## Ni₄AuPdRh₂Ge₄ (I4mm, tetragonal)
SOGGA results
formation energy from the elements: -0.44 eV per atom

## Au₂HfSc₂ (P-3m1, trigonal)
BLYP results
formation energy from the elements: -0.47 eV per atom